Computed values

| Formula | Symmetry | System | Method | Remark | Result |
|---|---|---|---|---|---|
| pair of neutral C and Pb atoms in vacuum | - | lowest-lying state found, classical elastic scattering, repulsive part of the interaction, vs. relative kinetic energy | scalar-relativistic r2SCAN | not checked against measurements | σ_m at 100 eV 2.98 Å²; σ_m at 300 eV 1.76 Å²; σ_m at 1000 eV 0.883 Å²; σ_m at 3000 eV 0.409 Å² |
| reaction O2* → 2 O* on Ir(111) precovered with 1.2 (MeCp) per nm² | - | supercell area of 1.61 nm² | harmonic transition-state theory on optB88-vdW//rev-vdW-DF2 | the same calculation in rev-vdW-DF2 missed its lab check on clean surfaces' barriers; any barrier to entering the layer is left out | log10 of the reactive uptake coefficient at 300 °C, excluding site blocking by the layer 0.0 |
| hydrogenated amorphous silicon, with 10% H (modelled as H12Si108) | - | reaction Si-H + H2O → Si-OH + H2 of one molecule with one Si-H bond, at one 1.49 Å bond picked as typical, with the attacked Si bonded to H at 1.49, H at 1.49, Si at 2.30 and Si at 2.30 Å, and the leaving H to 1 Si | PBE0-D3(BJ) on r2SCAN+rVV10 geometries | a learned potential made the glass | calculated band gap at Γ of the host cell before the molecule is added 2.33 eV; calculated Γ-point band gap of the supercell in the pre-reaction complex 2.35 eV; calculated Γ-point band gap of the cell at the transition state 2.28 eV; calculated supercell band gap at Γ in the product state 2.33 eV |
| gas-phase dissociative ionization e⁻ + Zr(CH2Ph)Cl3 → Zr(CH2Ph)Cl2⁺ (rearranged) + Cl + 2 e⁻ | - | - | B2GP-PLYP-D3(BJ)//ωB97X-D3(BJ) | not checked against measurements | thermochemical threshold at 0 K 10.61 eV |
| adlayer of MoCp on Si-terminated hexagonal MoSi2(10-11) | - | supercell area of 1.07 nm² | optB88-vdW//rev-vdW-DF2 | not checked against measurements; the surface itself rearranges; may be far too high, as forms that rebuild the surface were set aside | average formation energy per adsorbate with respect to solid Mo, CH₄ gas and H₂ gas, 5.6 adsorbates/nm² 5.74 eV |
| dissociation of adsorbed NH₃ to adsorbed NH₂ and H on Ru(0001) with 2.5 preadsorbed acetylacetonate ligands per nm² | - | 1.59 nm² cell, acac: acetylacetonate | optB88-vdW//rev-vdW-DF2 | the same calculation in rev-vdW-DF2 missed its lab check on clean surfaces' barriers; the barrier may be too high, as the path starts above the reactants' lowest state; the clean surface's cell may differ in width | transition-state energy relative to that on the clean surface, both referenced to the gas phase 0.22 eV |
| the gas-phase dissociative electron attachment e⁻ + BCl2(dmae) → BCl(dmae) + Cl⁻ | - | dmae: 2-dimethylaminoethoxo | PBE0-D3(BJ)//ωB97X-D3(BJ) | not checked against measurements | thermochemical threshold at 0 K 1.52 eV |
| YNi₄B | P6/mmm | DFT-r2SCAN optimised crystal structure | r2SCAN | - | Sharvin conductance per unit area through the (0001) plane 0.629 ×10¹⁵ S/m²; Sharvin conductance per unit area through the (101̄0) plane 0.332 ×10¹⁵ S/m²; Sharvin conductance per unit area through the (112̄0) plane 0.335 ×10¹⁵ S/m²; Sharvin conductance per unit area through the (101̄1) plane 0.479 ×10¹⁵ S/m² |
| pair of neutral B and Bi atoms in vacuum | - | lowest-energy electronic solution found, vs. two non-interacting atoms | scalar-relativistic PBE0 | not checked against measurements; lacks spin-orbit coupling, which matters here | interaction energy ΔE_int at 1.4 Å 8.605 eV; interaction energy ΔE_int at 1.5 Å 4.506 eV; interaction energy ΔE_int at 1.6 Å 1.837 eV; interaction energy ΔE_int at 1.8 Å -0.861 eV; interaction energy ΔE_int at 2 Å -2.055 eV |
| otherwise adsorbate-free Si(001)-(2×1) capped by one monolayer of Ge | - | reaction SiH2* → SiH* + H* (decomposition of an adsorbed fragment; the group's H moves to a surface Ge atom that is bonded to its site) bridging neighbouring atoms of two dimers in one row (Ge and Ge), 2.36 nm² supercell | HSE06-D3(BJ)//r2SCAN+rVV10 | r2SCAN+rVV10 missed its lab check on barriers; the reference surface relaxed to a lower form | forward activation energy 1.25 eV; activation energy for the back reaction 0.81 eV |
| the gas-phase dissociative ionization e⁻ + GaH(NMe2) → GaH + NMe2⁺ + 2 e⁻ | - | - | PBE0-D3(BJ)//ωB97X-D3(BJ) | not checked against measurements; a ground state's spin is unsure; the ion is taken intact, though it has a lower isomer | thermochemical threshold at 0 K 10.31 eV |
| bare W(110) | - | reaction MoCl5 → MoCl4* + Cl* at a full inhibitor layer of HCOOH (bound by HCOOH → CHO2* + ½ H2; 7.4 per nm²), 1.48 nm² cell | rev-vdW-DF2//r2SCAN+rVV10 | not checked against measurements; from a constrained structure, not a true saddle; the inhibitors move aside, over an unknown barrier; the top may be a constrained point on the way into the layer | apparent activation energy relative to the separated reactants -0.38 eV; ΔE_TS, inhibited minus uninhibited surface, each at its best site 5.76 eV |
| β-Si3N4 | P63/m | C on N's site next to O on N's site, in its lowest form at each charge | HSE06 | the pair may not be bound; not checked against measurements | ΔV_rel (q = +1, E_F = E_V) 2.6 Å³; relaxation volume ΔV_rel of the +1 charge state, Fermi energy at the conduction band edge 4.8 Å³ |
| gas-phase reaction Rh(acac)(COD) + SiH₄ → RhH(SiH₃)(acac)(COD) | - | acac: acetylacetonate, cod: 1,5-cyclooctadiene | ωB97M-V//ωB97X-D3(BJ) | this method missed its lab check on transition metals' reaction enthalpies; a species has a lower, rearranged form | ΔH of reaction at 298 K 7.8 kJ mol⁻¹; reaction Gibbs free energy (T = 100 °C, p = 1 bar) 58.8 kJ mol⁻¹; reaction Gibbs free energy (T = 200 °C, p = 1 bar) 73.0 kJ mol⁻¹; reaction Gibbs free energy (T = 300 °C, p = 1 bar) 87.1 kJ mol⁻¹; reaction Gibbs free energy (T = 400 °C, p = 1 bar) 101.0 kJ mol⁻¹ |
| antipolar orthorhombic (Pbca) ZrO2 with Si on 6.25% of the cation sites | - | clamped to the polar phase's (001) plane at 0% biaxial strain, in its own lowest orientation, one quasi-random Zr30Si2O64 cell | r2SCAN+rVV10 | not checked against measurements | total energy referenced to the monoclinic film 36.8 meV per formula unit |
| first transition structure in the reaction where H₂SO₄ cleaves the Si–N bond of Si(NH₂)₂F–NHSiH₃ (a molecular model of silicon nitride) in water | - | 3 further explicit waters, etchant at 1 mol/L, its parts already together, associative path; at this point: Si-O forms | ωB97M-V/SMD//B3LYP-D4 | - | Wiberg bond order between the central Si and the leaving N 0.86; IAO partial charge of the central Si 1.89 e; IAO charge q(N) of the leaving atom -1.20 e; Wiberg bond index of the forming Si–O bond 0.05 |
| ML NbOCl₂ (structure type: NbOI₂) | - | at +4% strain along the metal-oxygen chain axis with the other axis held, in a form with no polar shift, on the polar form's lattice | PBEsol | not checked against measurements | relative energy (polar phase set to zero) 354.66 meV per 8-atom cell |
| aqueous Al-N scission with Cl⁻ as the etching species (Al(OH)₂(H₂O)-NHAl(OH)₂(H₂O) cluster for AlN) | - | 3 extra explicit H2O, [etchant] = 1 M, incoming ligand coordinates to the metal first | LC-ωPBE-D3(BJ)/SMD//B3LYP-D4 | this method missed its lab check; the metal has fewer neighbors than in many solids, so may react far more easily than its film; the metal may hold too few waters; ωB97M-V's barriers on metals are below measured ones; forms with a further bridge, which can be much lower, were left out | Δ‡G at 25 °C (greatest increase from the reactants or any preceding local minimum) 56.7 kJ mol⁻¹; log₁₀(k_TST/s⁻¹) per bond (25 °C, [etchant] = 1 M) 2.9 |
| pair of neutral Zn and Zr atoms in vacuum | - | lowest electronic state found, unrestricted calculation | scalar-relativistic r2SCAN | - | expectation value of S² at a separation of 0.3 Å 2.00; expectation value of S² at a separation of 0.35 Å 2.01; expectation value of S² at a separation of 0.4 Å 2.01; expectation value of S² at a separation of 0.45 Å 2.01; expectation value of S² at a separation of 0.5 Å 2.02; expectation value of S² at a separation of 0.6 Å 6.03 |
| monoclinic hafnium oxide | - | O vacancy, threefold-coordinated O site, neutral charge state, defect concentration 1×10²⁰ cm⁻³, directionally averaged | HSE06 (partly with r2SCAN force constants) + T-matrix and Boltzmann transport | the same calculation in r2SCAN missed its lab check; the host's anharmonic force constants fit less well than usual; a lower structure may have been missed; this charge state may not be the stable one | reduction in lattice thermal conductivity at 300 K 12 %; additional thermal resistivity at 300 K 10 m K/kW |
| MeOH adsorbed on a free monolayer of WSe2 | - | coverage 0.66 per nm², intact | r2SCAN+rVV10 | - | net QTAIM charge of the adsorbate -0.01 e; ΔE_vac on adsorption -0.15 eV |
| substitutional H at a top-layer Si site of the Si-terminated CoSi₂(111) surface | - | H sits at the side of the vacancy, whose formation is included | rev-vdW-DF2 | metastable, as the impurity lies lower away from the site | z(H) − z(top atoms of clean surface) -0.42 Å; H off-centering distance 1.00 Å; nearest-neighbor H–Si distance 1.70 Å; nearest-neighbor H–Co distance 1.85 Å; AIM atomic charge q_H -0.41 e; maximum relaxation distance of any host atom 0.08 Å |
| lutetium-doped wurtzite Al₀.₆₇Sc₀.₃₃N (2.08% of cation sites) | - | σ = 0, single SQS configuration, Al₃₁Sc₁₆LuN₄₈ | r2SCAN+rVV10 | not checked against measurements | a-axis length 3.275 Å; unit-cell parameter c 4.998 Å |
| gas-phase dissociative electron attachment e⁻ + GaH2(NHtBu) → GaH(NHtBu) + H⁻ | - | - | PBE0-D3(BJ)//ωB97X-D3(BJ) | not checked against measurements | thermochemical threshold at 0 K 2.73 eV |